Computed values

Task: estimate the PBEsol result for Zn substituting for Cu in stannite Cu2HgGeS4 [I-42m] (1 in 8).
Answer: calculated energy of the lowest unoccupied state relative to the highest occupied state 0.000 eV